Simulation summary

According to r2SCAN+rVV10, the reaction O-SiH3* + H → O-SiH2* + H2 (hydrogen abstraction by a radical; following O-H* + SiH3(NiPr2) → O-SiH3* + HNiPr2; the grafted Si is bonded to one O of the surface) on α-cristobalite SiO₂(101) with a single-silanol density of 4.9 nm⁻² (cell area 1.63 nm²) (remark: not checked against measurements) has a ΔE‡ relative to the adsorbed reactants of 0.00 eV, a transition-state energy relative to the separated reactants of -0.09 eV, a reverse activation barrier Ea,r with respect to the adsorbed products of 0.60 eV and an overall energy barrier including desorption (largest rise from any state to a subsequent one) of 0.08 eV.
According to r2SCAN+rVV10, a Cl atom (in Cl2HSi; bonded to Si; accepting an H bond from O; one of 2 alike) of reacted SiHCl3 (split into Cl2HSi (on O) and Cl (on Ga)) on amorphous InGaZnO₄ bearing 6.9 OH groups per square nanometer (adsorbate coverage of 0.86 per nm²) (remark: one small patch, and a learned potential made the glass; the surface is metastable, as it has a lower form; other products may be lower) has an interatomic distance between bonded Cl and Si atoms of 2.08 Å, a H···acceptor distance of the hydrogen bond accepted from O of 2.29 Å and a vertical distance above the highest heavy atom of the adsorbate-free surface of 0.9 Å.
According to RPBE//rev-vdW-DF2, H scission step BH₂OC(CF₃)(CHC(CF₃)(O))* → BHOC(CF₃)(CHC(CF₃)(O))* + H* on the (0001) facet of Ru (remark: DFT didn't follow the whole path) has an activation energy from the adsorbed reactant of 0.09 eV and a transition-state energy referenced to the vapour-phase reactant of -0.75 eV.
According to r2SCAN+rVV10, a substrate-free HfO₂ film with a thickness of 6 cation layers, cut parallel to the (010) plane of the polar Pca21 crystal ([001] polar axis, added O coverage of 1 per 26 Å² on each face, bound as peroxide) (remark: not checked against measurements; the k-mesh can miss a band edge) has an electron affinity from the bulk CBM, averaged over both surfaces of 2.82 eV.
At the rev-vdW-DF2//r2SCAN+rVV10 level, CF2 adsorbed on hydroxylated α-Al2O3(0001), with 15.3 bridging OH per nm² (coverage 0.73 per nm², intact) (remark: not checked against measurements) shows a binding energy to the surface (negative if bound) of -0.59 eV.
At the a mean-field microkinetic model on RPBE//rev-vdW-DF2 (worse than guessing on published processes) level, thermal ALD of Mo on Mo(110) from Mo(C6H6)2, then CH3CH2OH (doses: 10 Pa for 2 s then 100 Pa for 10 s, with 5 s purges) (remark: this model missed its lab check; the model has no sink for the precursor's carbon, so any that stays limits growth; no growth of Mo, with solid C favoured; that may be false, as this functional puts deposition too far uphill; the precursor alone deposits more if its residues can form a compound) shows a net Mo deposition per ALD cycle at 400 °C of 0.00 atoms/nm².
At the DFT-HSE06 level, a rhodium substitutional in Si (total spin moment of 0 μB in the +1 charge state and 1 μB in the 0 charge state) shows a (+/0) thermodynamic transition level above the valence band edge of 0.57 eV and a (+/0) thermodynamic transition level below the conduction band edge of 0.57 eV. Experiment gives Si (Fd-3m) a defect level below the conduction band of 0.54 eV (for Rh, donor, substitutional, hydrogenated sample).